Computed values

Calculations on a free-standing 2D crystal of ordered Sn₀.₅Ge₀.₅Te with GGA-PBEsol yield a mean electron mass of 0.11 electron masses.

Calculations on Mn4GaAlB4 [Cmmm] with MACE-MPA-0 (machine-learned potential) yield a volume of 9.2 Å³ per atom.

With LDA (VWN), we obtain for MoVS₄ [P6̄m2, no. 187] (+1% equibiaxial strain in (0001)) a density of states within about 0.2 eV of the Fermi level of 0.526 states/eV per atom and a largest spin moment on one atom of 0.000 μB.

Calculations on In3AsSb2 [Cc] (P1 order with 56% unlike pairs) with GGA-PBE yield a volume of 34.1 Å³ per atom.

Calculations on a free-standing 2D crystal of Hf₂TiSe₆ with r2SCAN+rVV10 yield a calculated band gap of 0.38 eV.

With r²SCAN, we obtain for AlW₂Mo₃ [Pm, no. 6] (+2% equibiaxial strain in (100)) a volume of 16.0 Å³ per atom.

With PBE+D3, we obtain for Cd₂B₂O₅ [P1̄, no. 2] (+1% equibiaxial strain in (010)) (remark: doubtful) a hole mass (harmonic mean over directions) of 3.709 m_e.

With GGA-PBEsol, we obtain for Nb₂TiVO₈ [Cm, no. 8] (ε_[010] = -1.5%, uniaxial) a lattice constant a of 12.35 Å, a lattice constant b of 3.841 Å, a lattice constant c of 6.605 Å, a density of 4.574 g/cm³, a mean distance to the nearest neighbour of 1.886 Å and a shortest distance from V to its first shell of neighbours of 1.852 Å.

With LDA, we obtain for Pd₆GeSi₂ [P6̄2m, no. 189] (ε_[112̄0] = +1.5%, uniaxial) a density of states within about 0.2 eV of the Fermi level of 0.218 states/eV per atom, an energy relative to the unstrained cell of 0.930 meV/atom and a uniaxial stress, positive in tension of 1.387 GPa.

Calculations on CuSbPI [P3m1, no. 156] with MACE-MPA-0+D3(BJ) (machine-learned potential) yield a lowest optical phonon at the zone centre (negative if imaginary) of 15.03 cm⁻¹.

Calculations on NiCu₈Al₃ [I4̄m2, no. 119] with GGA-PBEsol yield a volume of 11.9 Å³ per atom.

Calculations on cubic Laves phase CaPt₂ (at a pressure of 1.5 GPa) with r²SCAN yield a density of states within about 0.2 eV of the Fermi level of 0.641 states/eV per atom.